* NiAl2 (space group Fm-3m): EAM (force field) maximum phonon frequency at Γ (simulation cell) 352.4 1/cm
* tungsten trisulfide (space group P4/nmm): PET-MAD-S 1.6 (machine-learned potential) (remark: doubtful: it relaxed to a cell whose proportions differ from the given one's by over 8%) maximum phonon frequency at Γ (simulation cell) 537.6 1/cm
* PdV (space group P4/nmm): PET-OMat-S (machine-learned potential) maximum phonon frequency at Γ (simulation cell) 257.7 1/cm
* Y2S2Te (space group Immm): hybrid DFT (HSE06) maximum phonon frequency at Γ (simulation cell) 317.8 1/cm
* CuIn$_{2}$LiTe$_{4}$ (space group I-4): PET-OMat-S (machine-learned potential) maximum phonon frequency at Γ (simulation cell) 323.1 1/cm, ΔE$_{mix}$ vs. I-42d CuInTe$_{2}$ and I-42d LiInTe$_{2}$ 4.495 meV per atom
* AgTe$_{2}$Y (space group P-42$_{1}$m): DFT (r2SCAN) maximum phonon frequency at Γ (simulation cell) 157.3 1/cm
* I$_{4}$LiNa$_{2}$Tl (space group Cmmm): r2SCAN+D3(BJ) maximum phonon frequency at Γ (simulation cell) 198.7 1/cm
* Sb$_{2}$ScZr$_{3}$ (space group P-4m2): PET-OMAD-S (machine-learned potential) maximum phonon frequency at Γ (simulation cell) 288.0 1/cm, ΔE$_{mix}$ vs. P4/nmm Sc$_{2}$Sb and P4/nmm Zr$_{2}$Sb 32.37 meV per atom
* GeZr$_{2}$ (space group I4/mcm): MACE-MPA-0 (machine-learned potential) maximum phonon frequency at Γ (simulation cell) 204.0 1/cm
* calcium disilicide (space group P4$_{3}$32): hybrid DFT (HSE06) maximum phonon frequency at Γ (simulation cell) 461.0 1/cm
* CeO$_{8}$Sn$_{3}$ (space group Pm-3m): MACE-MPA-0 (machine-learned potential) maximum phonon frequency at Γ (simulation cell) 628.8 1/cm
* AsGaMg$_{2}$N$_{4}$ (space group Pmn2$_{1}$): DFT (r2SCAN) maximum phonon frequency at Γ (simulation cell) 788.7 1/cm
* Ca$_{2}$O$_{3}$V (space group Immm), uniaxial strain ∥ [010]: -0.8%: hybrid DFT (HSE06) maximum phonon frequency at Γ (simulation cell) 517.7 1/cm, largest single-site spin moment (m$_{max}$) 2.409 μB, E(ε) − E(0) 0.647 meV per atom, axial stress under uniaxial loading (tensile positive) -2.130 GPa
* MgYInSiO6 (space group R3): hybrid DFT (HSE06) maximum phonon frequency at Γ (simulation cell) 761.4 1/cm, ΔE$_{mix}$ vs. R-3 MgY$_{2}$SiO$_{6}$ and R-3 MgIn$_{2}$SiO$_{6}$ 13.12 meV per atom
* In2GaP2As (space group C2): DFT-PBEsol maximum phonon frequency at Γ (simulation cell) 342.2 1/cm, ΔE$_{mix}$ vs. C222 Ga$_{3}$P$_{2}$As and C222 In$_{3}$P$_{2}$As 10.94 meV per atom, reciprocal of the direction-averaged inverse hole effective mass 0.099 m₀
* Ag$_{3}$PtSb$_{4}$Yb$_{4}$ (space group P-43m): DFT (r2SCAN) maximum phonon frequency at Γ (simulation cell) 148.3 1/cm, ΔE$_{mix}$ vs. F-43m YbPtSb and F-43m YbAgSb -15.24 meV per atom